Computed values

At the r2SCAN+rVV10//rev-vdW-DF2 level, atomic hydrogen adsorbed on molybdenum (321) with carbon preadsorbed at 9.0 atoms/nm² (1.11 nm² cell) (remark: the same calculation in rev-vdW-DF2 missed its lab check on clean surfaces; the surface itself rearranges; the search may have missed a lower arrangement of the layer; may include a further rebuilding of the surface) shows an energy of formation from H₂(g) of -0.66 eV and an adsorption energy relative to that on the clean surface (positive = destabilized) of 0.24 eV.
According to DD-PBE0, the O-site N dopant in a-InGaZnO₄ (at an O site originally bonded to Ga at 1.91 Å, In at 2.14 Å, In at 2.26 Å, In at 2.33 Å) (remark: a learned potential made the glass; not checked against measurements, and a related check on crystals missed; one site in one model) has a (+1/−1) transition level below the conduction band of 1.57 eV and a (+1/−1) transition level above the valence band of 1.86 eV.
At the r2SCAN on r2SCAN+rVV10 geometries level, an S atom (in CH3O3S; bonded to 3 O and C) of the adsorbed product of the step OH* + MeSO3H → O3SMe* + H2O on (0001) face of hexagonal-phase La₂O₃ after hydroxylation, with OH at an areal density of 10.0 nm⁻² (coverage 0.83 per nm²) (remark: one of several forms of this termination; the surface is metastable, as it has a lower form; the product may have lower forms) shows a ground-state Bader charge of S of 3.25 e.
According to RPBE at r2SCAN's lattice, B on Si's site next to C on N's site in β-Si3N4 [P63/m] (charge +2, C1 symmetry, local vibrational mode: the highest of 3, mainly a stretch of N-C) has a harmonic frequency ω of 1245 cm^-1.
According to r²SCAN, an O atom (neighbours Ga at 1.90 Å (which has 4 O), Zn at 1.92 Å (4 O), In at 2.12 Å (5 O), In at 2.40 Å (6 O); 2.36 Å from the defect) at interstitial H (charge 0; as H on metal; nearest metals Zn at 1.7 Å, In at 2.5 Å, Ga at 2.6 Å, In at 2.7 Å and In at 2.7 Å) in amorphous indium gallium zinc oxide with an atomic ratio of In:Ga:Zn = 2:1:1 (remark: a learned potential made the glass; this form is never the stable one in HSE06) has an oxygen-17 isotropic hyperfine coupling (HFC) of -44.4 MHz, a principal ¹⁷O HFCC (smallest in magnitude) of -25.5 MHz, a ¹⁷O HFC tensor principal value of intermediate magnitude of -25.6 MHz and an oxygen-17 principal hyperfine parameter A of largest magnitude of -82.1 MHz.
At the HSE level, tetragonal (P42/nmc) Hf0.5Zr0.5O2 with Nd on 18.8% of the cation sites and compensating vacancies on 4.69% of the O sites (stress-free, one quasi-random Hf13Zr13Nd6O61 cell) (remark: not checked against measurements; the tetragonal cell is distorted, and is tetragonal only on average; nearer to cubic than to tetragonal) shows a pseudocubic short-axis length of 5.169 Å, an intermediate pseudocubic lattice constant of 5.179 Å and a maximum pseudocubic lattice parameter of 5.197 Å.
At the DD-r2SCAN level, interstitial Hf in monoclinic HfO2 [P21/c] (in its lowest form at each charge) (remark: a doubtful state; not checked against measurements) shows a lowest of the three principal elastic dipole components, charge +4, Fermi level pinned to the VBM (positive = lattice dilation) of 14.8 eV, a median eigenvalue of Pij for q = +4 and EF = Ev (positive = lattice expansion) of 29.2 eV and a highest principal component of the elastic dipole tensor, P_max (charge state +4, Fermi level at the valence band maximum, positive for expansion of the host) of 34.6 eV.
At the ωB97X-D3(BJ) level, gaseous Zr(OiPr)3 (name: triisopropoxozirconium) shows a zero-point energy EZP of 8.023 eV.
At the ωB97M-V//ωB97X-D3(BJ) level, gaseous NHF (name: fluorohydridonitrogen) (remark: not checked against measurements) shows a vertical ionisation energy (VIE) of 12.05 eV, a vertical first electron affinity of 0.47 eV, an adiabatic electron affinity for forming the anion as weakly bound fragments of 1.19 eV and an E(neutral) − E(anion) at the optimised anion geometry (weakly bound fragments) of 4.07 eV.
At the r2SCAN+rVV10 level, O₃ on unpassivated, bare Co(0001) (coverage 1.19 per nm², intact) (remark: at best metastable, as a reacted form is lower in r2SCAN+rVV10) shows a shortest bond from adsorbate O to surface Co of 1.82 Å and a largest change in O-O bond length on adsorption of 0.136 Å.
At the scalar-relativistic r2SCAN level, an isolated pair of neutral Ag and Te atoms (lowest electronic state found, spin-unrestricted) shows a number of excess majority-spin electrons at a distance of 1.4 Å of 1, a number of excess majority-spin electrons at a distance of 1.5 Å of 1, a number of excess majority-spin electrons at a distance of 1.6 Å of 1, a number of excess majority-spin electrons at a distance of 1.8 Å of 1, a number of excess majority-spin electrons at a distance of 2 Å of 1 and a number of excess majority-spin electrons at a distance of 2.2 Å of 1.
At the GGA-PBEsol level, antipolar orthorhombic Pbca HfO₂ with a carbon cation fraction of 12.5% (stress-free, one quasi-random Hf28C4O64 cell) (remark: not checked against measurements) shows a relative energy with respect to the monoclinic phase of 83.7 meV per formula unit.
According to RPBE//rev-vdW-DF2, MoO₂(NH)/β-Mo₂N(001) (mixed Mo/N termination) (remark: the same calculation in rev-vdW-DF2 missed its lab check) has a formation energy ΔEf with respect to solid molybdenum and gaseous NH₃, H₂O and H₂ of -1.41 eV.
At the rev-vdW-DF2 level, the reaction CH3NH2* → CH2NH2* + H* on Si/Ti-terminated C54-TiSi2(131) (axes a < b < c) shows a C–H distance in the transition state, breaking bond of 1.82 Å, a magnitude of the imaginary vibrational wavenumber at the saddle point, slab kept rigid of 121 cm^-1, a net Bader charge of the adsorbate at the transition state of -0.52 e and a zero-point energy contribution to the forward activation barrier of -0.17 eV.
At the HSE06-D3(BJ)//r2SCAN+rVV10 level, the reaction O-WCl4* + H2O → O-WCl3(OH)* + HCl (co-reactant's ligand exchange; following O-H* + WCl5 → O-WCl4* + HCl; the grafted W is bonded to one O and one OH of the surface) on hydroxylated α-cristobalite SiO₂(101) with 4.9 single silanols per nm² (1.63 nm² cell) (remark: r2SCAN+rVV10 missed its lab check on barriers; the saddle may be that of another motion) shows an energy barrier measured from the adsorbed state of 1.15 eV, a ΔE‡ measured from the infinitely separated reactants of -0.20 eV, an activation energy of the reverse reaction starting from the adsorbed products of 0.01 eV and a maximum uphill energy along the full pathway through desorption, from any state to any later one of 1.48 eV.
At the G0W0@r2SCAN + r2SCAN relaxation energies level, Bi on Ga's site in zinc-blende GaAs [F-43m] (remark: spin-orbit coupling matters here, and is left out; not converged with the cell's size; not checked against measurements) shows a (+1/0) donor level above the valence band of 0.87 eV.
According to PBEsol on r2SCAN+rVV10 geometries, anatase-type TiO₂ with Ti-site co-doping by 1 B and 1 Ta per 8 formula units (lowest arrangement found, stress-free, space group P1, the ideal anatase cell's axes a ≤ b) (remark: not checked against measurements) has a mean Ti Born charge Z* parallel to a of 5.85 e, an average Born effective charge of Ti along the b axis of 6.19 e, an average Born effective charge of Ti along the c axis of 5.39 e, a mean B Born charge Z* parallel to a of 2.87 e, an average Born effective charge of B along the b axis of 2.19 e and an average Born effective charge of B along the c axis of 2.86 e.
At the rev-vdW-DF2 on r2SCAN+rVV10 geometries level, one triplet O2 molecule in amorphous SiO₂ containing one OH for every six silicon atoms (simulated as Si₃₆O₇₅H₆) (at one cell's bottleneck, centred 2.37 Å from the nearest atom of the undisturbed glass, closest contact O to O 2.64 Å) (remark: not checked against measurements; the glass is a bond-switching model; the search can miss sites where the gas takes an electron or reacts) shows an overall permeation barrier along the optimal minimum-energy path (MEP) through the glass, referenced to the isolated gas species of 0.26 eV and a diffusion barrier (highest point on the lowest-barrier path through the glass, relative to the lowest-energy site) of 0.55 eV.
According to rev-vdW-DF2, HN(CH₃)₂(ads) on NiSi(111) with Ni/Si termination (remark: this method missed its lab check on binding energies) has a harmonic Gibbs free energy of adsorption at 10 Pa and 200 °C of -0.21 eV, a harmonic Gibbs free energy of adsorption at 10 Pa and 300 °C of 0.04 eV and a harmonic Gibbs free energy of adsorption at 10 Pa and 400 °C of 0.30 eV.
According to PBEsol + Boltzmann transport with a constant mean free path, yttrium tetraboride [P4/mbm, no. 127] (r2SCAN structure) (remark: not checked against measurements) has a [ρ(B) − ρ(0)]/ρ(0) (orbital, B ⊥ J, mean of three axes, Bλ = 100 T nm) of 3.7 %, a [ρ(B) − ρ(0)]/ρ(0) (orbital, B ⊥ J, mean of three axes, Bλ = 1000 T nm) of 110 %, an orbital Δρ∥/ρ0 averaged over three axes at Bℓ = 100 T·nm of 1.8 % and an orbital Δρ∥/ρ0 averaged over three axes at Bℓ = 1000 T·nm of 27 %.
At the r2SCAN-D4//ωB97X-D3(BJ) level, gaseous AlH(SH) (name: hydrido(sulfanyl)aluminium) (remark: not checked against measurements) shows a vertical ionisation energy (VIE) of 8.08 eV, an adiabatic ionisation potential (AIP) of 7.29 eV, a vertical first electron affinity of 0.94 eV, an EA (adiabatic) of 1.35 eV and a negative-ion vertical detachment energy of 1.65 eV.
According to r²SCAN, an O atom (bonded to 1 In, 1 Ga and 2 Zn; 3.76 Å from the defect) at interstitial H (charge +1; as a hydroxyl; nearest metals Zn at 2.3 Å, Zn at 2.3 Å, In at 2.6 Å, In at 2.9 Å and In at 3.0 Å) in amorphous indium gallium zinc oxide with an atomic ratio of In:Ga:Zn = 3:1:2 (remark: not checked against measurements; a learned potential made the glass; without the cell's charged background, about 0.2 eV higher per unit of positive charge; with the core hole its sign may differ) has an O 1s XPS binding energy shift (initial-state approximation) referenced to the mean of all O sites in the defect-free film of 0.50 eV and an initial-state O 1s core-level binding energy shift relative to the same atom in the defect-free structure of 0.40 eV.
According to r²SCAN, a Zn atom (neighbours O at 2.01, 2.04, 2.05, 2.06 and 2.12 Å; nearest metal Ga at 2.93 Å; 5.01 Å from the defect) at an O vacancy (charge +1; the missing O was bonded to 2 Ga and 1 Zn; nearest metals Ga at 1.8 Å, Zn at 2.0 Å, Ga at 2.7 Å, Ga at 3.2 Å and Ga at 3.7 Å) in Ga-Zn-O in the amorphous phase (Ga:Zn at. ratio 5:1) (remark: not checked against measurements; a learned potential made the glass; the isotropic part lacks core polarization; this form is never the stable one in HSE06) has an A_iso(⁶⁷Zn) of 11.6 MHz, a smallest-magnitude principal value of the ⁶⁷Zn hyperfine tensor of 11.0 MHz, an intermediate-magnitude principal component of the zinc-67 hyperfine interaction of 11.2 MHz and a largest-magnitude principal value of the ⁶⁷Zn hyperfine tensor of 12.6 MHz.
At the r2SCAN+rVV10 level, the reaction H* + H* → H2(g) (recombinative desorption) at two top atoms that surface each other across a trough (Si-H and Ge-H) on H-covered Si(110) (1.25 nm² cell) (remark: not checked against measurements) shows a ΔE to the non-interacting products (reaction energy) of 2.01 eV, a reaction energy, final state = products on the surface before desorption of 1.99 eV and a desorption energy of the gas-phase product of 0.02 eV.